Computed values

According to r2SCAN+rVV10, the etch step (*Si)GeHCl2 + HCl(g) → *SiH + GeHCl3(g) (HCl breaking the last Ge-Si back bond) on (111)-oriented silicon in which every top surface atom carries one H atom (in-plane cell area of 1.15 nm²) (remark: not checked against measurements) has an adsorption energy before reaction (negative if bound) of -0.25 eV, a reaction energy (from the separated reactants to the separated products) of -0.05 eV, a reaction energy (from the separated reactants to the adsorbed products, before desorption) of -0.31 eV and a desorption energy of the gaseous product of 0.26 eV.

According to rev-vdW-DF2//r2SCAN+rVV10, the etch step (*O)SiF3 + HF(g) → *OH + SiF4(g) (HF breaking the last Si-O back bond, with a neighbouring group of the surface as the proton's relay; once the site has reacted with 1 HF) on OH-terminated α-quartz SiO2(0001) (9.7 geminal silanols/nm²) (cell area 1.44 nm²) (remark: not checked against measurements) has an adsorption energy before reaction (negative if bound) of -0.55 eV, a reaction energy (from the separated reactants to the separated products) of -0.38 eV, a reaction energy (from the separated reactants to the adsorbed products, before desorption) of -0.68 eV and a desorption energy of the gaseous product of 0.30 eV.